{"formula": "MnPd", "sg": "Pm-3m", "xc": "HSE06+D3", "remark": "in its own antiferromagnetic order", "net moment [μB/atom]": 0.00}
{"formula": "Ni3S2", "sg": "R32", "xc": "rev-vdW-DF2", "net moment [μB/atom]": 0.00}
{"formula": "C40 TaSi2", "xc": "DFT-LDA", "net moment [μB/atom]": 0.00}
{"formula": "A15 Nb3Ge", "xc": "DFT (PBEsol)", "net moment [μB/atom]": 0.00}
{"formula": "A15 Nb3Au", "xc": "vdW-DF3-opt2", "net moment [μB/atom]": 0.00}
{"formula": "GdAlO3 perovskite", "sg": "Pnma", "xc": "revPBE+D3", "remark": "in its own antiferromagnetic order", "net moment [μB/atom]": 0.00}
{"formula": "Mn3Sn", "sg": "P63/mmc", "xc": "DFT (PBE)", "remark": "in its own antiferromagnetic order", "net moment [μB/atom]": 0.00}
{"formula": "MnPS3", "sg": "C2/m", "xc": "revPBE+D3", "remark": "D3 may have made this false; in its own antiferromagnetic order", "net moment [μB/atom]": 0.00}
{"formula": "NaVSi2O6", "sg": "C2/c", "xc": "DFT-LDA", "net moment [μB/atom]": 0.20}
{"formula": "fcc Sr", "xc": "vdW-DF3-opt2", "net moment [μB/atom]": 0.00}
{"formula": "rutile-type IrO2", "xc": "AM05", "net moment [μB/atom]": 0.00}
{"formula": "GdFe3(BO3)4", "sg": "R32", "xc": "r2SCAN+D3", "remark": "in its own antiferromagnetic order", "net moment [μB/atom]": 0.00}